Computed values

r2SCAN, calibrated run on AlFeSc (Amm2, orthorhombic), element: Fe finished: ⁵⁷Fe isomer shift = -0.01 mm/s